Crystal	Space group	Case	Theory	Remark	Result
Al1 As4 In3	#215	Cr_In center, alloy with ordered site occupancies	DD-RSH-CAM	-	distance between Cr and its nearest neighbor As in the 0 charge state 2.50 Å; displacement of Cr from the lattice site in charge state 0 0.12 Å; distance between Cr and its nearest neighbor As in the -1 charge state 2.55 Å; displacement of Cr from the lattice site in charge state -1 0.01 Å
pair of neutral Ca and Rh atoms in vacuum	-	minimum-energy electronic state among those found	scalar-relativistic r2SCAN	-	energy difference ΔE between the second-lowest and lowest electronic configurations found at a separation of 0.25 Å 0.54 eV; energy difference ΔE between the second-lowest and lowest electronic configurations found at a separation of 0.3 Å 0.17 eV; energy difference ΔE between the second-lowest and lowest electronic configurations found at a separation of 0.35 Å 0.37 eV; energy difference ΔE between the second-lowest and lowest electronic configurations found at a separation of 0.4 Å 0.71 eV; energy difference ΔE between the second-lowest and lowest electronic configurations found at a separation of 0.5 Å 0.05 eV; energy difference ΔE between the second-lowest and lowest electronic configurations found at a separation of 0.6 Å 0.79 eV
amorphous Al2O3 with 7.2 OH per nm²	-	reaction O-H* + Ru(C6H6)(chd) → O-Ru(C6H6)(chd·H)* (Ru(C6H6)(chd) = (benzene)(1,3-cyclohexadiene)ruthenium), 1.11 nm² cell	ωB97M-V//r2SCAN+rVV10	r2SCAN+rVV10 missed its lab check on barriers; a lower path may exist; includes a surface proton's move; one patch of a glass that a learned potential made; other bonds change too; the slab has a lower form	activation energy Ea referenced to the adsorbed state 0.86 eV
amorphous InGaZnO₄ with a low mass density of 5.53 g cm⁻³	-	O atom (bonded to 1 Ga and 3 Zn at 1.92 to 2.00 Å), non-defective cell, melt-quench realization 8	HSE06 on r2SCAN geometries	such values missed their lab check; a learned potential made the glass	C_Q(¹⁷O) -1.50 MHz
N₂H₄* + Br* → NH₂NH* + HBr* on Mo(321)	-	-	optB88-vdW//rev-vdW-DF2	the same calculation in rev-vdW-DF2 missed its lab check; a lower path, on which other bonds change too, may exist	E_act vs. separately adsorbed reactants 2.00 eV
vapor-phase SiF₂ insertion into a bond of BCl₃ producing BCl₂SiClF₂	-	-	ωB97M-V//ωB97X-D3(BJ)	this method missed its lab check on activation energies	enthalpic barrier at 298 K from infinitely separated reactants along the singlet reaction path 17.8 kJ/mol
F-terminated rutile SnO₂(110) (terminal F: 4.7 nm⁻², bridging F: 4.7 nm⁻²)	-	surface F atom (bonded to 2 Sn; 0.8 Å below the surface's top heavy atom; one of 6 alike)	PBEsol ΔSCF on r2SCAN+rVV10 geometries	its lab check passed, but had no case like this	F 1s binding energy (referenced to the vacuum level, calibrated to one measured line) 693.17 eV
Ag at the Σ13 (320)[001] STGB in fcc Cu	-	one solute per 0.69 nm² of boundary area	RPBE	the same calculation in r2SCAN missed its lab check	lowest segregation energy, referenced to a substitutional site in bulk Cu (negative values favour segregation) -0.56 eV
one Al atom on free-standing monolayer h-BN with a single N vacancy	-	-	rev-vdW-DF2 on r2SCAN+rVV10 geometries	not checked against measurements	penetration barrier from above, relative to the landing site 2.64 eV; energy barrier for penetration through the sheet from below, measured from the landing site 2.64 eV
an isolated pair of neutral Na and As atoms	-	lowest electronic state found, relative to the separate atoms	scalar-relativistic r2SCAN	not checked against measurements	interatomic potential at 0.2 Å 6958.7 eV; interatomic potential at 0.25 Å 4419.9 eV; interatomic potential at 0.3 Å 2897.2 eV; interatomic potential at 0.35 Å 1965.2 eV; interatomic potential at 0.4 Å 1374.6 eV; interatomic potential at 0.45 Å 990.1 eV
gaseous Al(OiPr)⁺	-	doublet, cation of: isopropoxoaluminium	ωB97X-D3(BJ)	-	stockholder (Hirshfeld) charge on Al 1.02 e; Hirshfeld partial charge of the isopropoxo ligand -0.02 e; integrated spin density on the Al atom (Hirshfeld partitioning) 0.94; net spin on the OCH(CH₃)₂ ligand by Hirshfeld partitioning 0.06
Ru	P63/mmc	Ca on Ru's site at the top of the slip by 1/3[-12-10] on (10-10)	RPBE on r2SCAN geometries	not checked against measurements	segregation energy at the site closest to the fault plane (negative = bound) -1.210 eV
net deposition reaction Pt(PF₃)₄ (g) + 1⁄2 Si₂H₆ (g) -> PtSi (s) + 4 PF₃ (g) + 3⁄2 H₂ (g)	-	-	ωB97M(2) with measured sublimation enthalpies and rev-vdW-DF2's formation energy of the solid	the same calculation in ωB97M-V missed its lab check	enthalpy change of the reaction at 298 K 0.33 eV
porous carbon-doped oxide (SiCOH) with a methyl-to-silicon ratio of 2:3 (Si₂₇C₁₈O₄₅H₅₄ supercell)	-	reaction Si-CH3 + HF → Si-F + CH4 of one molecule with one Si-CH3 bond, single typical site: bond length 1.83 Å, Si under attack with 3 O and 1 C neighbors, departing C with 3 H and 1 Si neighbors and angles to the bond of 110°, 110° and 112°	r2SCAN on r2SCAN+rVV10 geometries	the same calculation in r2SCAN+rVV10 missed its lab check on reaction energies; the glass is a bond-switching model	reaction energy (relative to the gas-phase molecule and pristine glass, by-product in the gas phase, negative if exothermic) -1.65 eV
rutile cell of 8 TiO₂ formula units in which silicon replaces 1 of the titanium atoms	-	(001) film, -2% epitaxial strain, C2/m structure	r2SCAN+rVV10	not checked against measurements	proportion of the valence band edge derived from oxygen states 0.99; fraction of Ti character at the bottom of the conduction band 0.93; fraction of O character at the bottom of the conduction band 0.06
the aqueous cleavage of the Si-O bond of Si(OH)2F-OH by H3PO4	-	3 further explicit waters, etchant at 1 mol/L, associative path	ωB97M-V/SMD//B3LYP-D4	this method missed its lab check; the change with temperature is unreliable	overall free-energy barrier ΔG‡ (80 °C, largest climb from the reactants or any earlier minimum) 53.0 kJ/mol; log10 of the reaction rate per bond in 1/s from the Eyring equation at 80 °C with 1 M etchant 5.0; overall free-energy barrier ΔG‡ (160 °C, largest climb from the reactants or any earlier minimum) 69.6 kJ/mol; log10 of the reaction rate per bond in 1/s from the Eyring equation at 160 °C with 1 M etchant 4.6
NH₂ adsorbed on germanium (100)-(2×1) terminated with one Cl per dimer atom	-	coverage 0.78 per nm², reacted: its N on 2 Ge, inserted into a surface bond, and in the surface 1 Ge-Ge bond opened	HSE06-D3//r2SCAN+rVV10	not checked against measurements; electrons probably enter the slab's conduction band, so it's sensitive to the cell and method; other products may be lower	energy of reactive adsorption from the gas phase, negative for exothermic adsorption -1.86 eV
isolated slab with 6 metal-atom layers built from bulk ferroelectric Pca21 HfO₂ in the (001) orientation	-	[001] polar axis, two-sided HCl adsorption, 1 per side per 26 Å² cell, sides defined by the as-cut polarization	r2SCAN+rVV10	not checked against measurements; the film left that phase as it relaxed, and what it became depends on the search	average bond length in cation layer 1 from the positive polar surface 2.148 Å; average bond length in cation layer 2 from the positive polar surface 2.120 Å; average bond length in cation layer 3 from the positive polar surface 2.123 Å; average bond length in cation layer 4 from the positive polar surface 2.123 Å; average bond length in cation layer 5 from the positive polar surface 2.123 Å; average bond length in cation layer 6 from the positive polar surface 2.104 Å
tetragonal ZrO₂:Si (P42/nmc, Si at 18.8% of cations)	-	fully relaxed, single Zr₂₆Si₆O₆₄ SQS	r2SCAN+rVV10	the tetragonal cell is distorted, and is tetragonal only on average	average AIM (Bader) charge of Si 3.31 e; average AIM (Bader) charge of Zr 2.69 e; average AIM (Bader) charge of O -1.40 e
H-covered Si(111) with one adatom bound to each topmost Si	-	etch step (*Si)GeH(OH)2 + HF(g) + H2O(g) → *SiH + GeHF(OH)2(g) + H2O(g) (HF breaking the last Ge-Si back bond, with H2O as the proton's relay), cell area 1.15 nm²	HSE06-D3(BJ)//r2SCAN+rVV10	its k-points omit Γ, so the gap may be too wide	computed band gap of the thin slab before the reaction step, including surface states 1.85 eV; slab HOMO energy vs. vacuum before the reaction step -5.38 eV; E_LUMO − E_vac of the slab before reaction -3.52 eV; computed thin-slab E_gap incl. surface states after reaction and desorption of any volatile product 1.85 eV; slab HOMO energy vs. vacuum after reaction, with any gas-phase product removed -5.27 eV; vacuum-aligned lowest unoccupied level of the product slab, free of gaseous products -3.42 eV
H migration toward the interior of IrAl at its Al/Ir-terminated (110) facet	-	H areal density 2.0 × 10¹⁴ cm⁻², depth 0–2.15 Å → 2.15–4.3 Å, lowest-energy subsurface site in each range, w/o tunneling	r2SCAN+rVV10 + harmonic transition-state theory on rescaled rev-vdW-DF2 geometries and vibrations	not checked against measurements	decimal logarithm of the rate constant k in reciprocal seconds at 200 °C 4.0; decimal logarithm of the rate constant k in reciprocal seconds at 300 °C 5.6; decimal logarithm of the rate constant k in reciprocal seconds at 400 °C 6.7
clean Mo(110) vs. AlN(0001) with 75% of the top-layer Al atoms capped by NH₂ and the other 25% by NH₃	-	initial uptake of MoCl5 after the inhibitor bis(dimethylamino)dimethylsilane (100 Pa; a layer with a one-molecule gap in each cell wherever it stays), partial pressure of the precursor: 10 Pa	transition-state theory on optB88-vdW//r2SCAN+rVV10 (no better than guessing on published processes)	r2SCAN+rVV10 missed its lab check on sticking probabilities; first steps on ideal surfaces, not a film's selectivity; this approach missed its lab check on selectivity; uptake on AlN may be too low; uptake on Mo(110) is rough	log10 of the uptake rate ratio of Mo(110) to AlN at 250 °C 2.9; log10 of the uptake rate ratio of Mo(110) to AlN at 400 °C 3.4; log10 of the uptake rate ratio of Mo(110) to AlN at 550 °C 3.6
gaseous Hf(OEt)4	-	name: tetraethoxohafnium	ωB97X-D3(BJ)	-	zero-point energy 7.653 eV
B2 PdBe	-	r2SCAN-relaxed structure	HSE06 + Boltzmann transport with a constant mean free path	the same calculation in r2SCAN missed its lab check; the lattice has imaginary phonons at 295 K in one or more functionals; the mean Hall coefficient's sign depends on the scattering that is assumed	295 K ordinary Hall coeff. (low field, − for electrons, + for holes) -1.04 ×10⁻¹⁰ m³/C